H-covered 4H-SiC(0001), neutral N atom on Si's site, 0.98 nm² cell by RPBE//r2SCAN+rVV10 (remark: r2SCAN+rVV10 missed its lab check; includes a rearrangement of the surface; the dopant has lost some of that site's bonds) => segregation energy from the fifth atomic layer to the top atomic layer (negative if favourable) -1.97 eV, segregation energy from the fifth atomic layer to the third atomic layer (negative if favourable) -0.28 eV